Simulation summary

With MACE-MPA-0 (machine-learned potential), we obtain for a substitutional Al impurity at the Zn site in rhombohedral Sc4Ru2ZnGa (R-3m) (1 in 4) a substitutional energy of -0.19 eV. Calculations on a substitutional Ag impurity at the Li site in orthorhombic LiMnO2 (Fddd) (1 in 8) with optPBE-vdW (remark: doubtful: it includes the strain energy of another functional's geometry) yield a substitutional energy of 4.78 eV. With PBEsol, we obtain for a substitutional Mn impurity at the Pd site in tetragonal PtPdNi6 (P4/mmm) (1 in 4) a substitutional energy of -0.26 eV. Calculations on a substitutional I impurity at the Te site in tetragonal Sr2TeH2 (I4/mmm) (1 in 9) with HSE06 (remark: doubtful: it includes the strain energy of another functional's geometry) yield a substitutional energy of 1.15 eV. Calculations on a substitutional Au impurity at the Ru site in cubic Ta2CrRu (Fm-3m) (1 in 8) with HSE06 yield a substitutional energy of 2.77 eV. Calculations on a substitutional Ti impurity at the Hf site in tetragonal CaHfIr (P4/nmm) (1 in 8) with PBEsol yield a substitutional energy of 0.20 eV. Calculations on a substitutional Pb impurity at the Sn site (site 2 of 2) in orthorhombic ordered Sn0.5Ge0.5O2 (Pmmm) (1 in 6) with LDA (remark: doubtful: it includes the strain energy of another functional's geometry) yield a substitutional energy of 2.79 eV. Calculations on a substitutional Cu impurity at the Zn site in chalcopyrite ZnGeP2 (1 in 10) with optB88-vdW (remark: doubtful: it includes the strain energy of another functional's geometry) yield a substitutional energy of 0.83 eV. With LDA, we obtain for In substituting for Ag in PtAgCu8Al2 (P1) (1 in 4) (remark: doubtful: it includes the strain energy of another functional's geometry) a substitutional energy of 0.12 eV. With r²SCAN+rVV10, we obtain for substitutional Re (site 2 of 3) in open-framework Si (Si24) (1 in 36) a substitutional energy of 3.28 eV. With r2SCAN, we obtain for a substitutional W impurity at the vanadium site in cubic VRh3 (Pm-3m) (1 in 8) a substitutional energy of 0.59 eV. With AM05, we obtain for a substitutional Si impurity at the Sb site (site 3 of 4) in trigonal InAl5As2Sb4 (P3m1) (1 in 12) (remark: doubtful: it includes the strain energy of another functional's geometry) a substitutional energy of 0.83 eV. Calculations on a substitutional Ni impurity at the Al site (13-fold site) in cubic Ti6Ir7Al16 (Fm-3m) (1 in 16) with HSE06 yield a substitutional energy of 1.62 eV. With r²SCAN-L, we obtain for a substitutional Hf impurity at the Ta site (site 3 of 4) in monoclinic ordered Ta0.8Nb0.2N (Cm) (1 in 12) (remark: doubtful: it includes the strain energy of another functional's geometry) a substitutional energy of -0.32 eV. Calculations on a substitutional Mn impurity at the Co site in tetragonal CoAgAl2 (I-4m2) (1 in 9) with PET-OMat-S (machine-learned potential) yield a substitutional energy of 0.37 eV. Calculations on a substitutional Pb impurity at the Cu site (site 1 of 2) in enargite-type Cu3SbS4 (1 in 12) with SevenNet-l3i5 (machine-learned potential) yield a substitutional energy of 0.28 eV.